DFT results

Q: What does rVV10 give for copper on the nickel site (Cu(Ni)) in platinum palladium nickel silicide PtPdNi₂Si₂ in P4mm (1 in 8)?
A: The DOS within ~0.4 eV of EF is 0.275 states/eV per atom.

Q: What does MS1 give for a neutral tellurium antisite on the scandium site (Te(Sc)) (9-fold site) in Sc₅Si₂Te in Fmmm (32-atom cell)?
A: The DOS within ~0.4 eV of EF is 0.981 states/eV per atom.

Q: What does GAM give for the titanium copper gallium nitride Ti₄CuGaN₂ in P6̄m2?
A: The DOS within ~0.4 eV of EF is 0.575 states/eV per atom.

Task: estimate the DFT-r2SCAN result for a neutral monovacancy (V(Po)) in beta-polonium (32-atom cell).
Answer: DOS within ~0.4 eV of EF 0.558 states/eV per atom

Q: What does N12 give for Y2Ni3AlSi4 in P-4m2?
A: The DOS within ~0.4 eV of EF is 0.329 states/eV per atom.

Q: What does DFT-HSE06 give for a neutral zirconium-site vacancy (V(Zr)) in intermetallic ZrTa₃Nb₄ in P4/mmm (32-atom cell)?
A: The DOS within ~0.4 eV of EF is 0.995 states/eV per atom.

Q: What does SOGGA11 give for Hf substituting for Co in Heusler MnCo2Si in Fm-3m (1 in 16)?
A: The DOS within ~0.4 eV of EF is 0.591 states/eV per atom, the near-EF spin polarization is 3.54 %, the net spin magnetisation per cell is 38.63 μ_B and the maximum spin magnetic moment on a single atom is 2.944 μ_B.

Task: estimate the DFT-PBEsol result for the strontium niobium titanium oxide Sr₃NbTi₂O₉ in P3̄m1.
Answer: DOS within ~0.4 eV of EF 0.181 states/eV per atom

Q: What does rev-vdW-DF2 give for the niobium tungsten molybdenum telluride NbWMo₂Te₈ in Pm?
A: The DOS within ~0.4 eV of EF is 0.370 states/eV per atom.

Q: What does vdW-DF-cx give for Pb substituting for Ga (site 2 of 2) in CrRh4CuGa2 in P4/mmm (1 in 8)?
A: The DOS within ~0.4 eV of EF is 0.642 states/eV per atom, the near-EF spin polarization is -2.30 %, the net spin magnetisation per cell is 0.490 μ_B and the maximum spin magnetic moment on a single atom is 2.549 μ_B.

Q: What does mBEEF give for intermetallic Ti₆Co₂NiPd₃ in Cmmm?
A: The DOS within ~0.4 eV of EF is 1.137 states/eV per atom.

Q: What does DFT-PBEsol give for a neutral gallium-site vacancy (V(Ga)) in strontium copper gallium silicide SrCuGaSi₂ in I4̄m2 (25-atom cell)?
A: The DOS within ~0.4 eV of EF is 0.266 states/eV per atom.

Q: What does BLYP give for a neutral tungsten-site vacancy (V(W)) in tungsten ruthenium silicide WRu₃Si₂ in P4/mmm (24-atom cell)?
A: The DOS within ~0.4 eV of EF is 0.491 states/eV per atom.

Task: estimate the DFT-HSE06 result for intermetallic TaNbMoMn in F4̄3m.
Answer: DOS within ~0.4 eV of EF 0.628 states/eV per atom

Q: What does LDA (VWN) give for the hafnium titanium nitride HfTiN₂ in P3̄m1?
A: The DOS within ~0.4 eV of EF is 0.364 states/eV per atom.

Q: What does DFT-r2SCAN give for Ba substituting for La in La2AgF8 in C2/m (1 in 6)?
A: The DOS within ~0.4 eV of EF is 0.215 states/eV per atom.

Q: What does DFT-PBEsol give for a neutral copper-site vacancy (V(Cu)) (12-fold site) in copper aluminum phosphide Cu₅AlP in P4/mmm (28-atom cell)?
A: The DOS within ~0.4 eV of EF is 0.326 states/eV per atom.

Task: estimate the DFT-PBEsol result for bromine on the oxygen site (Br(O)) in calcium actinium osmium oxide CaAcOsO₆ in P312 (1 in 18).
Answer: DOS within ~0.4 eV of EF 0.463 states/eV per atom, near-EF spin polarization 39.86 % and net spin magnetisation per cell 3.961 μ_B

Task: estimate the BLYP result for MgIn12Sn3 in P4/mmm.
Answer: DOS within ~0.4 eV of EF 0.450 states/eV per atom

Q: What does DFT-r2SCAN give for intermetallic Sr₄AlIn₃ in Pm?
A: The DOS within ~0.4 eV of EF is 0.427 states/eV per atom.

Q: What does rVV10 give for TaSn2PtSe8 in Pm?
A: The DOS within ~0.4 eV of EF is 0.292 states/eV per atom.

Q: What does DFT-r2SCAN give for a neutral silver antisite on the tellurium site (Ag(Te)) in palladium silver telluride Pd₄Ag₃Te in I4/mmm (32-atom cell)?
A: The DOS within ~0.4 eV of EF is 0.347 states/eV per atom.

Q: What does DFT-PBEsol give for Nb₃Zr₃GeSi₂ in P6̄2m?
A: The DOS within ~0.4 eV of EF is 0.632 states/eV per atom and the highest phonon frequency at q = 0 for the cell used in the calculation is 384.9 1/cm.

Task: estimate the r²SCAN+SOC result for intermetallic Ta₂Rh₂GaAl in Amm2.
Answer: DOS within ~0.4 eV of EF 0.486 states/eV per atom

Q: What does DFT-HSE06 give for a neutral nickel-site vacancy (V(Ni)) in scandium nickel phosphide ScNi₂P₂ in I4/mmm (25-atom cell)?
A: The DOS within ~0.4 eV of EF is 0.231 states/eV per atom.

Q: What does DFT-PBEsol give for intermetallic HfZr₇Pt₂Cu₂ in Cm?
A: The DOS within ~0.4 eV of EF is 0.747 states/eV per atom.

Q: What does DFT-PBEsol give for a neutral copper-site vacancy (V(Cu)) (14-fold site) in Zr₂PdNiCu₂Ga₂ in P4̄m2 (32-atom cell)?
A: The DOS within ~0.4 eV of EF is 0.468 states/eV per atom.

Task: estimate the DFT-r2SCAN result for Sc2Rh3Ga in P-3m1.
Answer: DOS within ~0.4 eV of EF 0.272 states/eV per atom

Task: estimate the WC result for intermetallic Pd₂NiAu in P4/mmm.
Answer: DOS within ~0.4 eV of EF 1.090 states/eV per atom, near-EF spin polarization -56.74 % and maximum spin magnetic moment on a single atom 0.900 μ_B

Task: estimate the DFT-HSE06 result for Hf3GaO in Cmcm.
Answer: DOS within ~0.4 eV of EF 0.385 states/eV per atom

Q: What does DFT-r2SCAN give for a neutral tungsten antisite on the tantalum site (W(Ta)) in tantalum niobium tungsten carbide TaNb₂WC₃ in R3m (28-atom cell)?
A: The DOS within ~0.4 eV of EF is 0.411 states/eV per atom.

Task: estimate the DFT-r2SCAN result for the tantalum molybdenum carbide Ta₃Mo₃C₄ in P4mm.
Answer: DOS within ~0.4 eV of EF 0.499 states/eV per atom